Simulation summary

Task: estimate the MACE-MPA-0+D3(BJ) (machine-learned potential) result for tetragonal Hf₂SnTiO₈ (I4̄2m, No. 121).
Answer: C11 421.3 GPa, C12 142.8 GPa, C13 101.1 GPa, C33 312.9 GPa and C44 14.99 GPa

Q: What does PBE give for GeHf5N8 (I-4) (remark: doubtful: the cell is unstable against strain in DFT)?
A: The C11 is 136.5 GPa, the C12 is 144.7 GPa, the C13 is 68.21 GPa, the C33 is 69.14 GPa and the C44 is 50.74 GPa.